First-principles data

r2SCAN+rVV10 predicts that CsCl-type nickel monoaluminide has a DOS near E_F (about ±0.4 eV) of 0.437 states/eV per atom.
r2SCAN+SOC predicts that TaWN (space group #129) has a DOS near E_F (about ±0.4 eV) of 0.246 states/eV per atom.
r2SCAN gives TiMn₄Sn (space group #216) (remark: doubtful) a DOS near E_F (about ±0.4 eV) of 1.001 states/eV per atom, a spin polarization near the Fermi level of 34.73 % and a maximum local spin moment of 1.353 Bohr magnetons.
r2SCAN+SOC predicts that a neutral vacancy on the Pd sublattice (next to 2 Mg, 8 Pd and 2 Pt) in Mg₂Pt₃Pd₈ (space group #2) (26-atom cell) has a DOS near E_F (about ±0.4 eV) of 0.954 states/eV per atom.